First-principles data

Crystal & Space group & System & Method & Result \\
\hline
Nb6CN2 & P312 & O substituting for N (site 2 of 2), 1 in 6 & OFR2 & density of states within about 0.4 eV of the Fermi energy 0.369 states/eV per atom \\
La2Pd3InSn4 & P-4m2 & neutral Sn vacancy (site 3 of 3), 30-atom cell & HISS & density of states within about 0.4 eV of the Fermi energy 0.359 states/eV per atom \\
Zn$_5$Ag$_2$Ir & C2/m, #12 & iron substituting for iridium, substitution level 1/4 & r2SCAN & density of states within about 0.4 eV of the Fermi energy 0.287 states/eV per atom; spin polarisation of the electronic states near the Fermi level -1.78 %; highest spin moment of any atom 2.722 μB \\
Y$_6$Sb$_5$Se & C2/m, #12 & neutral vacancy on the yttrium sublattice (site 2 of 2), supercell of 36 atoms & PBEsol & density of states within about 0.4 eV of the Fermi energy 0.227 states/eV per atom \\